Computed values

[r²SCAN+rVV10] freestanding (100)-oriented HfO2 thin film 8 cation layers thick, cut from the ferroelectric orthorhombic Pca2_1 phase, polar c direction, relaxed lateral lattice parameters, as-cut area basis, both faces bare (remark: not checked against measurements): mean cation Bader charge in cation layer 1 (counted from the surface, mean of both faces) = 2.59 e, mean cation Bader charge in cation layer 2 (counted from the surface, mean of both faces) = 2.65 e, mean cation Bader charge in cation layer 3 (counted from the surface, mean of both faces) = 2.66 e, mean cation Bader charge in cation layer 4 (counted from the surface, mean of both faces) = 2.66 e
[HSE06] 4H-SiC, Ti_i diffusion, path: the lowest for long-range travel within one plane, charge +2 (remark: the supercell may bias an open shell's anisotropy; not checked against measurements): slope of the migration barrier with tensile biaxial strain in the (001) plane = 127 meV/%, slope of the migration barrier with tensile strain under uniaxial stress along [100] (minimum over orientations) = 15 meV/%, slope of the migration barrier with tensile strain under uniaxial stress along [100] (maximum over orientations) = 99 meV/%
[ωB97M(2)//PBE0-D3(BJ)] gas-phase reaction HfCp2Cl2 + H2O → HfCpCl2(OH) + CpH (remark: not checked against measurements): reaction enthalpy at 298 K = 26.1 kJ/mol
[optB88-vdW//rev-vdW-DF2] NO(a) → N(a) + O(a) dissociation step on the Ir(211) facet (remark: the same calculation in rev-vdW-DF2 missed its lab check; a much lower path may exist; no saddle was found on the path): energy of the proposed path's top above the adsorbed reactant = 1.10 eV
[HSE06 on r²SCAN geometries] amorphous oxide with a metal composition of In:Ga:Zn = 4:1:1, O atom (bonded to 3 In and 1 Ga; 3.08 Å from the defect) at an O vacancy holding one H (charge +1; as H on metal; the missing O was bonded to 2 In, 1 Ga and 1 Zn; nearest metals Ga at 2.0 Å, Zn at 2.2 Å, In at 2.4 Å, In at 2.6 Å and In at 2.8 Å) (remark: such values missed their lab check; a learned potential made the glass): quadrupole coupling C_Q of ¹⁷O = 3.90 MHz
[r²SCAN+rVV10] α-cristobalite SiO2(101) with 4.9 single silanols per nm², band of the symmetric N-C stretch of CH3 bonded to N (mixed with the rock of CH3 bonded to N; one mode per cell) at the reacting site after the step O-H* + Mo(NtBu)2(NMe2)2 → O-Mo(NtBu)2(NMe2)* + HNMe2, 1.6 nm² cell (remark: such values missed their lab check in r2SCAN+rVV10; the product may have lower forms): harmonic wavenumber = 980 cm-1, harmonic wavenumber with D in place of H = 841 cm-1
[r²SCAN with semicore states] amorphous oxide with a metal composition of In:Ga:Zn = 1:3:2, O atom (bonded to 2 Ga and 1 Zn at 1.82 to 2.05 Å), pristine, quenched model 1 (remark: such values missed their lab check; a learned potential made the glass): quadrupole coupling C_Q of ¹⁷O = 5.24 MHz
[PBE0-D3(BJ)] gas-phase reaction SnMe3(NHMe) → SnMe3 + NHMe (remark: not checked against measurements): bond dissociation enthalpy at 298 K = 275.9 kJ/mol, reaction entropy at 298 K and 1 bar = 163 J/(mol K)
[PBEsol on r²SCAN geometries] Ga_Ti in a-Ti42C17N41, site average (remark: not checked against measurements; a learned potential made the glass; some hops end in hardly any well; sites were chosen for an easy hop of the host's atom): barrier to hop into a neighbouring Ti vacancy = 0.65 eV
[B2GP-PLYP-D3(BJ)//ωB97X-D3(BJ)] the gas-phase dissociative ionization e⁻ + TeHMe → TeMe⁺ + H + 2 e⁻ (remark: not checked against measurements): thermochemical threshold energy at 0 K = 10.89 eV
[r2SCAN] near-interface carbon interstitial in SiO2/4H-SiC(11-20), 0.8 Å into the amorphous SiO2 from interface 1, bonded to 1 C + 1 O at charge +2, bonded to 1 C + 1 O + 1 Si at charge 0 (remark: one site in one model; the same calculation in HSE06 missed its lab check): effective correlation energy U (charge +1) = -1.30 eV
[r2SCAN] ordered Hf0.5Zr0.5O2 [Pc], pair made of a Mg atom occupying a Hf lattice site and a N atom occupying an O lattice site, polar orthorhombic polymorph, (001) planes occupied alternately by hafnium and zirconium, defect of net charge +3 at the oxygen position 2.04 to 2.13 Å from 2 Hf and 2.17 Å from 1 Zr: Bader charge of O (one atom 4.3 Å from the defect's centre) = -1.33 e, Bader charge of O (one atom 4.9 Å from the defect's centre) = -1.32 e, Bader charge of O (one atom 5.8 Å from the defect's centre) = -1.31 e
[PBE0-D3(BJ)] gaseous TiH(OiPr)3: dipole moment = 3.16 D, HOMO energy = -7.63 eV, calculated HOMO-LUMO gap = 7.00 eV, zero-point energy = 791.2 kJ/mol, standard entropy at 298 K = 595 J/(mol K), harmonic wavenumber of the strongest infrared band = 1176 cm-1
[r2SCAN] an O vacancy holding one H in amorphous In-Ga-Zn oxide (In:Ga:Zn = 1:2:1), charge 0, with H bonded to Ga at 1.60 Å, Ga at 2.20 Å, In at 2.23 Å, and 2.65 Å from the nearest O (remark: a learned potential made the glass): Bader charge of H = -0.42 e
[scalar-relativistic r²SCAN] an isolated pair of neutral S and Ar atoms, lowest electronic state found, positive if the Ar end is positive: dipole moment (0.45 Å apart) = 0.40 D, dipole moment (0.5 Å apart) = 0.42 D, dipole moment (0.6 Å apart) = 0.63 D, dipole moment (0.7 Å apart) = 2.15 D, dipole moment (0.8 Å apart) = 1.57 D, dipole moment (0.9 Å apart) = 1.73 D
[rev-vdW-DF2 on r²SCAN+rVV10 geometries] single Mo atom on freestanding 1H-MoS2 monolayer with two adjacent S column vacancies (four S atoms missing) (remark: the same calculation in r2SCAN+rVV10 missed its lab check; a lower path may be missing): energy relative to the free atom (at the transition state for passing through) = -3.51 eV, energy relative to an adatom on the pristine sheet (at the transition state for passing through) = -1.80 eV